With r²SCAN+rVV10, we obtain for an inhibitor layer of methoxytrimethylsilane (bound by SiMe3(OMe) + H* → SiC3H9* + CH4O) on amorphous SiO2 with 4.1 OH per nm² (1.45 nm² cell, 0.7 molecules per nm²) (remark: one patch of a glass that a learned potential made; the slab has a lower form; this layer may not form) a fractional surface coverage by the molecules' van der Waals spheres of 0.20, a diameter of the largest opening between the molecules of 10.2 Å and a mean height of the topmost atoms of the molecules above the surface of 2.7 Å.
Calculations on the gas-phase dissociation MoCl3(OMe)⁺ → MoCl2(OMe)⁺ + Cl with ωB97M-V//ωB97X-D3(BJ) (remark: not checked against measurements) yield a ΔE of dissociation at 0 K of 3.18 eV.
With HSE06, we obtain for a nitrogen interstitial in 3C-SiC (remark: a lower state may be missing; this method missed its lab check) a maximum stable charge state, q_max of 2 e.
With HSE06, we obtain for copper replacing germanium in argutite (GeO₂) (energetically preferred configuration in each charge state) (remark: the supercell may bias an open shell's anisotropy; not checked against measurements) a dΔE_f/dε for (001) in-plane biaxial strain (positive in tension), q = -2, ε_F = 0 at the VBM of -197 meV/% and a strain coefficient of the formation energy for uniaxial stress along [100], tension positive, charge state q = -2, E_F = VBM of -54 meV/%.
With rev-vdW-DF2, we obtain for Si-terminated PtSi(011) slab (axes b < a < c) carrying adsorbed SiCl₂I₂ (remark: a pose with a barely broken bond is lower; some starts fell apart, so it may be short-lived) a longest chlorine-silicon bond length in the adsorbate of 2.06 Å and a Si-I bond length of the adsorbed species of 2.46 Å.
With ωB97M-V//ωB97X-D3(BJ), we obtain for the gas-phase dissociative electron attachment e⁻ + GaCl2(OH2) → GaCl(OH2)⁻ (as loosely held pieces) + Cl (remark: not checked against measurements) a thermochemical threshold at 0 K of 1.99 eV.
With ωB97X-D3(BJ), we obtain for gaseous SnH(NH2)2 (name: diamidohydridotin) a Sn–H distance (center to ligand) of 1.732 Å, a shortest center-to-ligand Sn-N distance of 2.032 Å, a longest center-to-ligand Sn–N distance of 2.038 Å, a smallest ∠(H–Sn–N) of 105 °, a largest H–Sn–N bond angle of 108 ° and a nitrogen–tin–nitrogen angle of 102 °.
With harmonic transition-state theory on RPBE//rev-vdW-DF2, we obtain for the reaction PH3* → PH2* + H* on Ir(111) (remark: the saddle is mainly another motion than the bond's breaking) a log10 k_fwd (s⁻¹) at 200 °C of 8.4, a log10 k_fwd (s⁻¹) at 300 °C of 9.0, a log10 k_fwd (s⁻¹) at 400 °C of 9.4, a log10 of the backward rate constant in site⁻¹ s⁻¹ at 300 °C and unit coverages of 3.8 and a log10 of the reaction probability per gas-surface collision at 300 °C of 0.0.